We ran r2SCAN+rVV10 on 2,2,6,6-tetramethyl-3,5-heptanedione (enol) adsorbed on Mo(110), with half a layer of O in threefold hollows (2×1) (coverage 0.55 × 10¹⁴ cm⁻², molecular state) (remark: at best metastable, as a reacted form is lower in r2SCAN+rVV10) and found that its deformation energy of the surface is 0.22 eV, its deformation energy of the adsorbate is 0.37 eV, its interaction energy of the deformed adsorbate and surface is -1.91 eV and its nonlocal dispersion term of the adsorption energy is -0.89 eV.
When Co interstitial at the Lomer dislocation in silicon (Si) (#227) (Burgers vector 1/2⟨110⟩, line along ⟨110⟩, glide plane (001), core structure: 5/7 ring, one defect per 15.4 Å of line) is calculated with DFT (r2SCAN) (remark: the crystal between the cell's cores is strongly sheared), the distance from Co to its nearest atom (at the core, charge +1) is 2.34 Å, the Löwdin charge of Co (at the core, charge +1) is 0.73 e, the Hirshfeld moment of Co (at the core, charge +1) is 1.49 μB, the distance of its best site from the core's centre (charge +1) is 4.2 Å and the excess Voronoi volume of its best site in the clean core (charge +1) is -8.2 %.
We ran r2SCAN-D4//ωB97X-D3(BJ) on the gas-phase dissociation TeCl(OEt) → Te(OEt) + Cl (remark: not checked against measurements) and found that its bond dissociation energy at 0 K is 2.77 eV.
When the COOH adsorbate on the Ru(0001) slab with a pre-existing adlayer of 1.3 Cp rings/nm² (slab area 1.59 × 10⁻¹⁴ cm² per cell) is calculated with r2SCAN+rVV10//rev-vdW-DF2 (remark: the same calculation in rev-vdW-DF2 missed its lab check on clean surfaces; the clean surface's cell may differ in width), the change in adsorption energy from the clean surface (positive if weaker) is -0.14 eV.
When an adlayer of N(CH3)2 on Al-terminated θ-CuAl2(001) (1.46 nm² cell) is calculated with rev-vdW-DF2, the work function (0.7 per nm²) is 3.62 eV, the mean Bader charge per adsorbate (0.7 per nm²) is -0.94 e, the work function (1.4 per nm²) is 3.34 eV, the mean Bader charge per adsorbate (1.4 per nm²) is -0.93 e, the work function (2.1 per nm²) is 3.03 eV and the mean Bader charge per adsorbate (2.1 per nm²) is -0.95 e.
We ran harmonic transition-state theory on RPBE//rev-vdW-DF2 on cleavage of chlorine from surface-bound RuCl2(CO)3, with RuCl(CO)3 and Cl both staying adsorbed, on RuAl(100) terminated by aluminum (remark: it probably has a faster way to split; no saddle, as the path falls straight to the products) and found that its log10 of the forward rate constant in s⁻¹ (200 °C) is 10.3, its log10 of the forward rate constant in s⁻¹ (300 °C) is 10.7, its log10 of the forward rate constant in s⁻¹ (400 °C) is 11.0, its log10 of the backward rate constant in s⁻¹ (300 °C, per site at unit coverages) is 6.2 and its log10 of the reaction probability per collision from the gas (300 °C) is 0.0.
We ran DFT (PBEsol) on wurtzite-structure GaN with 8.33% of its cation sites occupied by Lu ((0001) thin film under -3% biaxial strain, one quasirandom Ga44Lu4N48 supercell) (remark: the same calculation in HSE06 missed its lab check) and found that its calculated band gap (counting any defect levels) is 2.03 eV.
We ran LAK on r2SCAN geometries on an O atom (neighbours Ga at 1.82 Å (which has 4 O), Ga at 1.84 Å (3 O), Zn at 2.03 Å (4 O); 2.61 Å from the defect) at an O vacancy (charge +1; the missing O was bonded to 2 Ga and 1 Zn; nearest metals Zn at 1.5 Å, Ga at 1.8 Å, Ga at 3.0 Å, Ga at 3.1 Å and Ga at 3.3 Å) in a-GaZnO (Ga:Zn = 1:1) (remark: not checked against measurements; a learned potential made the glass; this form is never the stable one in HSE06) and found that its isotropic ¹⁷O hyperfine coupling is -51.6 MHz, its principal ¹⁷O hyperfine value (smallest in size) is -37.4 MHz, its principal ¹⁷O hyperfine value (middle in size) is -38.0 MHz and its principal ¹⁷O hyperfine value (largest in size) is -79.3 MHz.
We ran r2SCAN+rVV10 on the reaction O-H* + MoOF4 → O-MoF4(OH)* on a-HfO2 with an OH site density of 6.7 sites/nm² (1.19 nm² of surface per supercell) (remark: one patch of a glass that a learned potential made; other bonds change too) and found that its length of the new H-O bond in the product is 0.97 Å and its length of the new Mo-O bond in the product is 1.74 Å.
When gas-phase SnFCl2 fragmenting into SnCl2 and atomic fluorine is calculated with ωB97M-V//ωB97X-D3(BJ) (remark: not checked against measurements), the bond dissociation energy at 0 K is 2.88 eV.
We ran HSE06+rVV10 on r2SCAN+rVV10 geometries on Na adatom on a free-standing 1T-PtS2 monolayer containing a single top-layer S vacancy (remark: not checked against measurements) and found that its barrier to pass through the sheet from where it lands (from above) is 3.42 eV and its barrier to pass through the sheet from where it lands (from below) is 3.31 eV.
We ran PBEsol on r2SCAN geometries on H-free amorphous silicon oxycarbide (9% C) with one extra Al atom (EF = (E_VBM + E_CBM)/2) (remark: not checked against measurements; the glass is a bond-switching model) and found that its most stable charge state is 1 e.
When gaseous YH(vinyl)2 (name: hydridodivinylyttrium) is calculated with ωB97M-V//ωB97X-D3(BJ), the Y 5s share of the extra electron's orbital in the relaxed anion is 36 %, the Y 4d share of the extra electron's orbital in the relaxed anion is 29 %, the share of the extra electron's orbital in the relaxed anion that lies outside the free atoms' occupied shells is 27 % and the root-mean-square radius of the extra electron's orbital in the relaxed anion is 2.7 Å.
We ran hybrid DFT (HSE06) on La,Mo-codoped polar orthorhombic HfO2 (Pca2₁) with 6.25% La and 3.12% Mo on the cation sites (stress-free, Hf29La2MoO64 SQS supercell, one configuration) and found that its mean static permittivity (at fixed strain) is 23.9, its static permittivity along the long axis a (at fixed strain) is 20.3, its static permittivity along b (at fixed strain) is 26.1 and its static permittivity along the polar axis c (at fixed strain) is 25.2.
When the gas-phase dissociative electron attachment e⁻ + ZnH(OtBu) → ZnH⁻ + OtBu is calculated with r2SCAN-D4//ωB97X-D3(BJ) (remark: not checked against measurements), the thermochemical threshold energy at 0 K is 2.91 eV.
When Cu on Si's site in Si2N2O (Cmc21) (charge -2, spin 1/2, about C1 symmetry, nucleus: Si with 1 O at 1.57 Å and 3 N at 1.74 to 1.75 Å, 3.02 Å from the atom with the most spin) is calculated with PBEsol on HSE06 geometries (remark: the isotropic part lacks core polarization), the isotropic ²⁹Si hyperfine coupling a is -9.04 MHz and the axial ²⁹Si hyperfine coupling b (A∥ = a + 2b) is -1.55 MHz.
We ran HSE06-D3(BJ)//r2SCAN+rVV10 on HfCl4 adsorbed on a full inhibitor layer of acetic acid (bound by AcOH + OH* → C2H3O2* + H2O; 4.1 per nm²) on amorphous MoO3 slab with a surface OH density of 4.1 per nm², modeling the native oxide on molybdenum (1.46 nm² of surface per supercell) (remark: not checked against measurements; a structure isn't fully relaxed; includes a rearrangement of the surface; one patch of a glass that a learned potential made; the reference layer relaxed to a lower form) and found that its molecular adsorption energy (negative if bound) is -1.05 eV.
We ran hybrid DFT (HSE06) on a Ga dangling bond (backed by two As and one O) with added Cl near the interface of Al2O3 on cation-terminated In0.5Ga0.5As(001) (0.4 Å into In0.5Ga0.5As from interface 1 (cation-terminated top (001) face of In0.5Ga0.5As, in contact with Al2O3)) (remark: one site in one model) and found that its net spin moment (charge state 0) is 0.00 μB, its length of the Cl atom's shortest bond, to Ga (charge state 0) is 2.259 Å and its intrinsic atomic orbital (IAO) charge of the Cl atom (charge state 0) is -0.26 e.
We ran optB88-vdW on NH2/C54-TiSi2(001), clean surface (coverage 0.64 × 10¹⁴ cm⁻², molecular state) (remark: not checked against measurements; the thin slab distorts; the surface is metastable, as it has a lower form) and found that its adsorption energy (negative if bound) is -3.70 eV.
We ran ωB97M-V//ωB97X-D3(BJ) on gaseous Y(EtCp)2⁻ (anion of: bis(ethylcyclopentadienyl)yttrium) (remark: spin-contaminated) and found that its ground-state spin multiplicity is 1.
When the reaction Si-H + HBr → Si-Br + H2 of one molecule with one Si-H bond in hydrogenated amorphous SiCN with 39 atomic percent hydrogen (simulated as Si36N22C28H54) (single site chosen for low product energy, bond length: 1.49 Å, attacked Si coordination: 1 H + 3 N, leaving H coordination: 1 Si) is calculated with r2SCAN on r2SCAN+rVV10 geometries (remark: not checked against measurements; the glass is a bond-switching model), the energy of the molecule beside the bond before it reacts (relative to the free gas and the empty glass) is 0.54 eV.
We ran ωB97M-V//r2SCAN+rVV10 on bis(hexafluoroacetylacetonato)copper adsorbed on α-cristobalite SiO2(101) with 4.9 single silanols per nm² (coverage 0.61 × 10¹⁴ cm⁻², molecular state) (remark: the same calculation in r2SCAN+rVV10 missed its lab check) and found that its adsorption energy (negative if bound) is -1.32 eV.
When an O atom (bonded to 1 In and 2 Zn; 3.56 Å from the defect) at interstitial H (charge -1; as a hydroxyl; nearest metals Zn at 2.4 Å, Zn at 2.7 Å, In at 2.7 Å, In at 2.7 Å and In at 2.8 Å) in amorphous In-Ga-Zn-O (In:Ga:Zn = 1:3:6) is calculated with LAK on r2SCAN geometries (remark: such values missed their lab check; a learned potential made the glass; metals trap two of the electrons, and in HSE06 such forms are almost never as stable as charge +1; includes a lasting rearrangement of the glass), the quadrupole coupling C_Q of ¹⁷O is 4.65 MHz.
We ran DFT (r2SCAN) on D011 NiAl3 (remark: not checked against measurements) and found that its share of the projected density of states at the Fermi level (Al s orbitals) is 15 %, its share of the projected density of states at the Fermi level (Al p orbitals) is 56 %, its share of the projected density of states at the Fermi level (Al d orbitals) is 2 %, its share of the projected density of states at the Fermi level (Ni s orbitals) is 2 %, its share of the projected density of states at the Fermi level (Ni p orbitals) is 3 % and its share of the projected density of states at the Fermi level (Ni d orbitals) is 22 %.